Calculated properties

Compound & System & Method & Remark & Result \\
\hline
amorphous SiO$_2$ slab bearing 4.1 OH per square nanometer of surface & band of the symmetric C-H stretch of CH2 bonded to C and N (2 modes per cell) at the reacting site before the step O-H* + (O)2Hf(NEtMe)2* → (O)3Hf(NEtMe)* + HNEtMe (earlier: Hf(NEtMe)4 binds at O-H and loses NEtMe as HNEtMe, then the grafted group loses NEtMe as HNEtMe to another O-H), 1.5 nm² per periodic cell & r2SCAN+rVV10 & such values missed their lab check in r2SCAN+rVV10; one small patch, and a learned potential made the glass & harmonic wavenumber of the lowest mode in the band 2940 1/cm; highest harmonic frequency in the band 2973 1/cm; vibrational wavenumber (harmonic, probing field normal to the surface) 2951 1/cm; band position (harmonic, electric vector parallel to the surface) 2960 1/cm \\
amorphous InGaZnO4 with 6.9 OH per nm² & band of the bend of OH bonded to Ga and In (mixed with the antisymmetric deformation of SiH3 bonded to O; the higher in wavenumber of 2 such; 2 modes per cell) at the reacting site before the step O-H* + O-SiH3* → (O)2SiH2* + H2 (earlier: SiH3(NiPr2) binds at O-H and loses NiPr2 as HNiPr2), 1.2 nm² cell & r2SCAN+rVV10 & such values missed their lab check in r2SCAN+rVV10; one small patch, and a learned potential made the glass & harmonic wavenumber of the lowest mode in the band 971 1/cm; highest harmonic frequency in the band 1003 1/cm; vibrational wavenumber (harmonic, probing field normal to the surface) 995 1/cm; band position (harmonic, electric vector parallel to the surface) 974 1/cm \\
bare Ru(0001) & band of the antisymmetric deformation of CH3 bonded to three Ru (2 modes per cell) at the reacting site after the step NMe2* → NMe* + CH3* (earlier: NMe2 is adsorbed alone), 1.0 nm² cell & r2SCAN+rVV10 & such values missed their lab check in r2SCAN+rVV10; the product may have lower forms & harmonic wavenumber of the lowest mode in the band 1316 1/cm; highest harmonic frequency in the band 1326 1/cm \\